First-principles data

* reaction AlH(N(CH3)2)* → Al(N(CH3)2)* + H* on Al-terminated Al3Ti(110): r²SCAN+rVV10//rev-vdW-DF2 (remark: this method puts whole depositions too far uphill) reaction energy at infinite separation of the adsorbed species 0.53 eV
* hydroxylated m-ZrO₂(1̄11) with 4.5 bridging OH/nm², reaction O-H* + HfCl4 → O-HfCl3* + HCl at a full inhibitor layer of butanal (bound by butanal + H* → C4H9O*; 3.0 per nm²), 1.33 nm² supercell: ωB97M-V//r²SCAN+rVV10 (remark: not checked against measurements; other bonds change too) reaction energy from the separated reactants to the separated products -2.41 eV